With HSE, we obtain for AlB$_4$Sb$_3$P$_2$ (space group Fmm2, no. 42) a computed E$_g$ of 0.00 eV.
With r²SCAN+D3(BJ), we obtain for HfSe3 (space group P21/m) (-1.5% uniaxial strain along [010]) a volume per atom of 23.3 Å³/atom.
Calculations on Hf$_4$FeZn (space group P4/mmm, no. 123) with PBEsol+DMFT yield a max. long-lived d moment (PM state) of 0.307 μ_B, a largest equal-time local magnetic moment of any d shell of 1.675 μ_B and a quasiparticle mass renormalization of 1.143.
Calculations on MnNbO$_3$ (space group R$\bar{3}$c, no. 167) (FM spin arrangement) with HSE yield a largest on-site spin moment of 4.515 μ_B.
With rVV10+U+SOC, we obtain for Ho2CN2O2 (space group P-3m1) a largest on-site spin moment of 3.838 μ_B and a magnitude of the largest atomic orbital magnetic moment of 2.134 μ_B.
Calculations on Li$_2$RaGeSe$_4$ (space group I$\bar{4}$2m, no. 121) (uniaxial [100] strain of -2.4%) with HSE yield a computed E$_g$ (direct) of 2.461 eV, a hole effective mass (harmonic mean over directions) of 0.841 m_0, a ΔE vs. the undeformed cell of 2.019 meV per atom and a uniaxial stress σ (positive in tension) of -1.006 GPa.
With r²SCAN, we obtain for Fe$_3$Mn$_2$Ni$_5$ (space group P3m1, no. 156) a D(E) averaged from about 0.2 eV below to about 0.2 eV above E$_F$ of 0.805 states/eV per atom, a spin polarization near E$_F$ of -42.00 % and a largest on-site spin moment of 3.234 μ_B.
With DFT-LDA, we obtain for MoPt (space group Pmma) a D(E) averaged from about 0.2 eV below to about 0.2 eV above E$_F$ of 0.742 states/eV per atom and a Fermi velocity averaged over the Fermi surface of 3.650 10⁵ m/s.